Task: estimate the HSE06 ΔSCF on r2SCAN geometries result for Mg on Zn's site next to interstitial H in InGaZnO4 (space group P2/m) (Ga and Zn ordered in rows, charge +1, atom: O with 1 H at 0.97 Å, 1 Ga at 1.95 Å, 1 Mg at 2.02 Å and 1 Zn at 2.10 Å, 1.0 Å from the defect) (remark: such values missed their lab check).
Answer: ΔEB(O 1s) relative to the same site in the perfect lattice 2.45 eV and O 1s core-level binding energy shift relative to the average over O sites in the perfect crystal 2.51 eV

Q: What does r2SCAN ΔSCF on r2SCAN+rVV10 geometries give for an O atom (bonded to C and Al, and to Si of the surface) of intact adsorbed AlMe2(OiPr) on amorphous SiO2 with 4.1 Si-CH3 per nm² (coverage 0.69 per nm²) (remark: not checked against measurements; one small patch, and a learned potential made the glass)?
A: The ΔBE(O 1s) vs. O bonded to C and Al in AlMe2(OiPr)(g) is 1.16 eV, the initial-state part of the O 1s shift (relative to O bonded to C and Al in gaseous AlMe2(OiPr)) is 2.03 eV and the final-state (screening) part of the O 1s shift (relative to O bonded to C and Al in gaseous AlMe2(OiPr)) is -0.87 eV.

Q: What does LAK ΔSCF on r2SCAN geometries give for an O atom (neighbours Ga at 1.85 Å (which has 3 O), Zn at 2.03 Å (5 O), In at 2.26 Å (6 O), In at 2.33 Å (5 O); 2.81 Å from the defect) at an O vacancy holding one H (charge +1; as H on metal; the missing O was bonded to 2 In, 1 Ga and 1 Zn; nearest metals Ga at 1.9 Å, In at 2.4 Å, In at 2.5 Å, Zn at 2.6 Å and In at 3.4 Å) in a-In–Ga–Zn–O with cation ratio In:Ga:Zn = 3:1:1 (remark: not checked against measurements; a learned potential made the glass; without the cell's charged background, about 0.2 eV higher per unit of positive charge)?
A: The O 1s binding energy relative to the average for oxygen in the defect-free film is 0.13 eV.

Task: estimate the r2SCAN ΔSCF on r2SCAN+rVV10 geometries result for an O atom (in H2O4Ru; bonded to Ru, and to 2 Si of the surface; one of 2 alike) of reacted RuO4 (split into Ru (on Si), 2 × OH (with H from the slab, on Si) and 2 × O (on Si)) on Si(111), with one H on each top Si atom (coverage 0.87 per nm²) (remark: not checked against measurements; other products may be lower; less sure, as electrons probably drifted into a level that the hole pulls down).
Answer: O 1s core-level shift with respect to Ru-bound O in gaseous RuO4 -3.02 eV and O 1s BE shift due to final-state effects, referenced to O bound to Ru in RuO4 vapor -1.48 eV

Task: estimate the LAK ΔSCF on r2SCAN geometries result for an O atom (neighbours Ga at 1.84 Å (which has 3 O), Ga at 1.89 Å (4 O), Ga at 2.04 Å (6 O); 2.95 Å from the defect) at an O vacancy holding one H (charge +1; as H on metal; the missing O was bonded to 1 In and 2 Ga; nearest metals Ga at 1.7 Å, In at 2.0 Å, Ga at 2.8 Å, Ga at 2.9 Å and Ga at 3.3 Å) in a-In–Ga–Zn–O with cation ratio In:Ga:Zn = 2:3:1 (remark: not checked against measurements; a learned potential made the glass; without the cell's charged background, about 0.2 eV higher per unit of positive charge).
Answer: O 1s binding energy relative to the average for oxygen in the defect-free film 0.09 eV

Q: What does PBEsol ΔSCF on HSE06 geometries give for an O atom (bonded to 1 Si at 1.62 Å and 3 La at 2.52 to 2.87 Å; 0.3 Å into the amorphous La2O3 from the interface) in a stack of a-La2O3/a-SiO2 stack (remark: atoms' shifts narrowly missed their lab check; one small model of the interface)?
A: The oxygen 1s binding energy minus its average over the interior of the amorphous La2O3 layer is 1.96 eV, the initial-state shift ΔEB of the O 1s level relative to its mean in the interior of the amorphous La2O3 is 0.90 eV and the O 1s binding-energy shift due to final-state effects (reference: average line inside the amorphous La2O3 film) is 1.06 eV.

Task: estimate the r2SCAN ΔSCF on r2SCAN+rVV10 geometries result for an O atom (in C8H10O2Ru; bonded to C; one of 2 alike) of the adsorbed product of the step Ru(dmbd)(CO)3 → Ru(dmbd)(CO)2* + CO (dmbd = 2,3-dimethylbutadiene) on hydroxylated α-Al2O3(0001) (15.3 bridging OH/nm²) (surface coverage 0.73 nm⁻²) (remark: not checked against measurements; the product may have lower forms).
Answer: core-level O 1s binding-energy shift (relative to O bonded to C in gaseous Ru(dmbd)(CO)3) -1.47 eV, initial-state part of the O 1s shift (relative to O bonded to C in gaseous Ru(dmbd)(CO)3) -0.67 eV and final-state (screening) part of the O 1s shift (relative to O bonded to C in gaseous Ru(dmbd)(CO)3) -0.80 eV

Q: What does r2SCAN ΔSCF on r2SCAN+rVV10 geometries give for an O atom (in CH2O; bonded to C, and to 2 Hf of the surface) of reacted HCHO (turned into CH3O2 (with OH from the slab, on Hf)) on amorphous HfO2 with 6.7 OH per nm² (coverage 0.84 per nm²) (remark: not checked against measurements; one small patch, and a learned potential made the glass; other products may be lower)?
A: The O 1s core-level shift with respect to C-bound O in gaseous HCHO is -3.71 eV, the O 1s CLS in the initial-state approximation, relative to O bonded to C in isolated HCHO molecules is -0.99 eV and the O 1s BE shift due to final-state effects, referenced to O bound to C in HCHO vapor is -2.72 eV.

Task: estimate the PBEsol ΔSCF on r2SCAN geometries result for an O atom (bonded to 1 Ti at 1.77 Å and 1 Hf at 1.93 Å with an angle of 145°; 2.9 Å from the defect's centre; 1.8 Å into the monoclinic HfO2(010) from the electrode's outer plane) at Al on Hf's site (3.3 Å into the monoclinic HfO2(010) from the electrode's outer plane) in a stack of m-phase HfO2(010) film between TiN(001) contacts with 3.7 added oxygen atoms per square nanometer (remark: atoms' shifts narrowly missed their lab check; one small model of the interface; the shift's zero is unsure by a few tenths of an eV).
Answer: ΔEB(O 1s) with respect to the mean EB 3 to 5.5 Å from the metal in monoclinic HfO2(010) without the defect -1.12 eV, frozen-orbital (initial-state) contribution to the O 1s BE shift relative to the mean line of defect-free monoclinic HfO2(010) at 3–5.5 Å from the metal -0.48 eV and O 1s final-state shift relative to the mean line of defect-free monoclinic HfO2(010) between 3 and 5.5 Å from the metal -0.64 eV

Task: estimate the r2SCAN ΔSCF result for an O atom (neighbours Ga at 1.85 Å (which has 4 O), Ga at 1.86 Å (4 O), Ga at 1.88 Å (4 O)) in amorphous Ga2O3 (non-defective cell, melt-quench realization 2) (remark: not checked against measurements; a learned potential made the glass).
Answer: O 1s binding energy relative to the average for oxygen in the defect-free film 0.37 eV